First-principles data

GeNbCSn (space group Pmm2)
functional: optB88-vdW
density of states within about 0.2 eV of the Fermi level: 0.673 states/eV per atom
mean Fermi velocity: 3.863 10⁵ m/s

VAsCl (space group P3m1)
functional: PBE+D3(BJ)
density of states within about 0.2 eV of the Fermi level: 0.708 states/eV per atom
spin polarisation near the Fermi level: -12.47 %
largest spin moment on one atom: 0.482 μB

PtIr₃GeSi₃ (space group Pm)
functional: SCAN
density of states within about 0.2 eV of the Fermi level: 0.234 states/eV per atom

Sb2RuCoO6 (space group P4mm), at 4 GPa
functional: LDA
density of states within about 0.2 eV of the Fermi level: 0.576 states/eV per atom

YMo₄N₅ (space group P4/mmm), +3% uniaxial strain along [001], other dimensions held
functional: PBE
density of states within about 0.2 eV of the Fermi level: 0.765 states/eV per atom

NbMoAs2 (space group Pmm2), +3% biaxial strain in the (010) plane, other dimensions held
functional: PBE
density of states within about 0.2 eV of the Fermi level: 0.468 states/eV per atom
mean Fermi velocity: 3.457 10⁵ m/s

Na2CdGe (space group F-43m)
functional: r2SCAN+SOC
density of states within about 0.2 eV of the Fermi level: 0.040 states/eV per atom
shear modulus (Hill average): 19.62 GPa
Young's modulus (Hill average): 49.72 GPa
elastic constant C11: 55.57 GPa
elastic constant C12: 25.58 GPa
elastic constant C44: 23.49 GPa

RhSe2 (space group P63/mmc)
functional: optB86b-vdW
density of states within about 0.2 eV of the Fermi level: 0.742 states/eV per atom

HfZr₂TiSi₄ (space group Pmm2), at 8 GPa
functional: LDA
density of states within about 0.2 eV of the Fermi level: 0.465 states/eV per atom

Ta3Hf3C2N (space group P3)
functional: r2SCAN
density of states within about 0.2 eV of the Fermi level: 0.571 states/eV per atom

FeNi₂O₃ (space group P3̄m1)
functional: WC
density of states within about 0.2 eV of the Fermi level: 1.085 states/eV per atom
spin polarisation near the Fermi level: -28.49 %
largest spin moment on one atom: 3.414 μB

Au2PdIn (space group P4/mmm), -3% biaxial strain in the (001) plane, other dimensions held
functional: LDA
density of states within about 0.2 eV of the Fermi level: 0.390 states/eV per atom
mean Fermi velocity: 7.558 10⁵ m/s
energy relative to the unstrained cell: 35.30 meV/atom
mean in-plane stress, positive in tension: -12.01 GPa

WZr₄C₅ (space group R3̄m), on the lattice of WTi4C5
functional: r2SCAN
density of states within about 0.2 eV of the Fermi level: 0.219 states/eV per atom

VSnS₄, isolated sheet, -0.75% biaxial strain in its plane
functional: LDA
density of states within about 0.2 eV of the Fermi level: 0.518 states/eV per atom
largest spin moment on one atom: 0.000 μB

RuCo₃Si₄ (space group R3), -0.75% biaxial strain in the (0001) plane
functional: PBE
density of states within about 0.2 eV of the Fermi level: 0.543 states/eV per atom
spin polarisation near the Fermi level: -46.21 %
largest spin moment on one atom: 0.292 μB
energy relative to the unstrained cell: 1.530 meV/atom
mean in-plane stress, positive in tension: -2.869 GPa

CaN₂ (space group I4/mmm)
functional: PBE
density of states within about 0.2 eV of the Fermi level: 0.459 states/eV per atom
mean Fermi velocity: 5.320 10⁵ m/s

RuBr₃ (space group P6₃/mcm), +2.4% biaxial strain in the (0001) plane, other dimensions held
functional: r2SCAN+D3(BJ)
density of states within about 0.2 eV of the Fermi level: 0.718 states/eV per atom
energy relative to the unstrained cell: 2.351 meV/atom
mean in-plane stress, positive in tension: 0.654 GPa

AuBiSe₂ (space group P3m1)
functional: PBEsol
density of states within about 0.2 eV of the Fermi level: 0.253 states/eV per atom
mean Fermi velocity: 4.279 10⁵ m/s

HgGeSb₂ (space group R3m)
functional: PBEsol+D3(BJ)
density of states within about 0.2 eV of the Fermi level: 0.327 states/eV per atom

Sn₂Cu (space group I4/mmm)
functional: LAK
density of states within about 0.2 eV of the Fermi level: 0.389 states/eV per atom

TaMoC₂ (space group P4/mmm)
functional: PBE
density of states within about 0.2 eV of the Fermi level: 0.454 states/eV per atom
mean Fermi velocity: 6.962 10⁵ m/s

Ag3Au (space group Pm-3m), on the lattice of Ag3In
functional: WC
density of states within about 0.2 eV of the Fermi level: 0.277 states/eV per atom

NbWO₄ (space group Cmmm)
functional: LAK
density of states within about 0.2 eV of the Fermi level: 0.485 states/eV per atom

B2 NiAl (space group Pm-3m), +1.6% biaxial strain in the (111) plane
functional: r2SCAN
density of states within about 0.2 eV of the Fermi level: 0.409 states/eV per atom
mean Fermi velocity: 7.433 10⁵ m/s
energy relative to the unstrained cell: 7.052 meV/atom
mean in-plane stress, positive in tension: 6.221 GPa

LaCu₂Si₂ (space group I4/mmm), +1.5% uniaxial strain along [110]
functional: r2SCAN
density of states within about 0.2 eV of the Fermi level: 0.277 states/eV per atom
energy relative to the unstrained cell: 1.739 meV/atom
uniaxial stress, positive in tension: 2.076 GPa

TaTiMo₂Se₈, isolated sheet
functional: PBE
density of states within about 0.2 eV of the Fermi level: 0.623 states/eV per atom

ordered W₀.₅Mo₀.₅N (space group P6₃/mmc)
functional: LDA
density of states within about 0.2 eV of the Fermi level: 0.364 states/eV per atom

Na₃SbAs₂Br₂ (space group Fmm2)
functional: PBEsol
remark: doubtful
density of states within about 0.2 eV of the Fermi level: 0.376 states/eV per atom

HfMo (space group Pm3̄m), on the lattice of TiMo
functional: r2SCAN
density of states within about 0.2 eV of the Fermi level: 1.393 states/eV per atom
mean Fermi velocity: 5.284 10⁵ m/s

TaP (space group P6₃/mmc), at 7.5 GPa
functional: r2SCAN+rVV10
density of states within about 0.2 eV of the Fermi level: 0.325 states/eV per atom
mean Fermi velocity: 4.074 10⁵ m/s

MgAg₂Au (space group Fm3̄m)
functional: r2SCAN+rVV10
density of states within about 0.2 eV of the Fermi level: 0.283 states/eV per atom
mean Fermi velocity: 12.97 10⁵ m/s

ScTaGa₂ (space group Pmmm)
functional: SCAN
density of states within about 0.2 eV of the Fermi level: 0.553 states/eV per atom
mean Fermi velocity: 4.581 10⁵ m/s